Calculated properties

Pt3LiPd in Cm, No. 8; LDA (remark: doubtful: it includes the strain energy of another functional's geometry); total energy with respect to the P2/m-ordered phase 96.78 meV/atom
ordered YGa0.5Al0.5N2 in Imma, No. 74, Imma ordered phase, 46% dissimilar pairs; LDA (remark: doubtful: it includes the strain energy of another functional's geometry); total energy with respect to the P2/m-ordered phase 8.134 meV/atom
ordered Ta0.5Nb0.5W in C2/m, No. 12, C2/m ordered phase, 67% dissimilar pairs; SCAN (remark: doubtful: it includes the strain energy of another functional's geometry); total energy with respect to the P2/m-ordered phase -9.633 meV/atom
SnSi3O8 in C2/m, Cm order; rigid-ion Morse (force field); total energy with respect to the P2/m-ordered phase -0.263 meV/atom
ZrPtS4 in P2/c, No. 13; PBE+D3(BJ); total energy with respect to the P2/m-ordered phase -10.41 meV/atom
ordered Sn0.5Ge0.5Te in P2/m, No. 10, P4/mmm-ordered; SevenNet-l3i5 (machine-learned potential); total energy with respect to the P2/m-ordered phase 8.028 meV/atom
PbSnSSe in R3m, No. 160; HSE03 (remark: doubtful: it includes the strain energy of another functional's geometry); total energy with respect to the P2/m-ordered phase -10.42 meV/atom